| Crystal | Symmetry | Functional | Refraction index | Δn |
|---|---|---|---|---|
| tetragonal BeNaAsO$_4$ | #82 | r2SCAN, of the electrons alone, at long wavelengths | 1.619 | 0.009 |
| LiCa7V4O12 | P3m1 | HSE06, of the electrons alone, at long wavelengths | 2.000 | 0.031 |